DFT results

| Crystal | Symmetry | Theory | Remark | Result |
|---|---|---|---|---|
| Cl1 F2 K1 | R-3m, No. 166 | DFT (PBEsol) | doubtful | hole conductivity effective mass (directional harmonic mean) 3.293 m_0 |
| Zn5S4Te | I-4m2 | DFT (r2SCAN) | - | hole conductivity effective mass (directional harmonic mean) 0.476 m_0 |
| Ag1 F1 Ra1 S1 | P4/nmm, No. 129 | DFT (r2SCAN) | - | hole conductivity effective mass (directional harmonic mean) 0.820 m_0 |
| Cs1 Sc1 Te2 | Ama2, No. 40 | DFT (r2SCAN) | doubtful | hole conductivity effective mass (directional harmonic mean) 1.640 m_0 |
| As1 B4 P1 Sb2 | Pmm2, No. 25 | DFT (r2SCAN) | - | hole conductivity effective mass (directional harmonic mean) 0.224 m_0 |
| Br4 Cu1 In1 | I-4, No. 82 | DFT (PBEsol) | doubtful | hole conductivity effective mass (directional harmonic mean) 1.567 m_0 |
| Pb1 Se1 Te2 Zn2 | Cm, No. 8 | DFT (r2SCAN) | - | hole conductivity effective mass (directional harmonic mean) 0.411 m_0 |
| Ag2In2Zr2TeSe5 | Pm | AM05 | - | hole conductivity effective mass (directional harmonic mean) 0.426 m_0 |
| Ga1 Hf2 Ni2 Sb1 | I-42d, No. 122 | DFT (PBEsol) | - | hole conductivity effective mass (directional harmonic mean) 0.594 m_0; Voigt–Reuss–Hill shear modulus 83.99 GPa; E_VRH 211.1 GPa; elastic tensor component C11 262.0 GPa; elastic tensor component C12 86.95 GPa; elastic tensor component C13 85.61 GPa |
| Ba3 Mo1 O6 | C2/m, No. 12 | AM05 | - | hole conductivity effective mass (directional harmonic mean) 1.840 m_0 |
| Ba3 Hf1 O9 Ti2 | P-3m1, No. 164 | LDA+U | doubtful | hole conductivity effective mass (directional harmonic mean) 1.158 m_0 |
| Cd3ZnSeTe3 | R3m | r2SCAN-L | - | hole conductivity effective mass (directional harmonic mean) 0.239 m_0 |